{"compound": "(110) Nb4NiRu5 surface", "space_group": "C2/m, #12", "system": "film 8.0 angstroms in thickness", "method": "DFT-r2SCAN", "work function [eV]": 4.12}
{"compound": "(10-10) GaN2Sc surface", "space_group": "R-3m, #166", "system": "film 5.4 angstroms in thickness", "method": "sX-LDA", "valence band maximum below the vacuum level [eV]": 4.06}
{"compound": "CaLaRuY2", "space_group": "P4/mmm, #123", "method": "DFT-r2SCAN", "electronic density of states near the Fermi level (within about 0.4 eV) [states/eV per atom]": 0.970}
{"compound": "NaCoF3", "space_group": "Pnma", "system": "(001) surface, 10.7 Å film", "method": "DFT-HSE06", "remark": "not the ground state", "valence band maximum below the vacuum level [eV]": 6.75}
{"compound": "NSnZr3", "space_group": "Cmcm, #63", "system": "aluminum substituting for tin, 1 of 6 replaced", "method": "DFT-PBEsol", "energy of substitution [eV]": 0.40}
{"compound": "AgSn3Zr5", "space_group": "P6_3/mcm, #193", "system": "gallium substituting for tin, doped with 8.33% gallium", "method": "DFT-HSE06", "electronic density of states near the Fermi level (within about 0.4 eV) [states/eV per atom]": 0.511}
{"compound": "Ca2GaInNP", "space_group": "Imm2, #44", "method": "MGGAC", "electronic density of states near the Fermi level (within about 0.4 eV) [states/eV per atom]": 0.168}
{"compound": "As3BiGa4", "space_group": "C2, #5", "system": "tellurium substituting for arsenic (site 1 of 2), 1 of 18 replaced", "method": "MS-PBEl", "remark": "doubtful: it includes the strain energy of another functional's geometry", "energy of substitution [eV]": 0.38}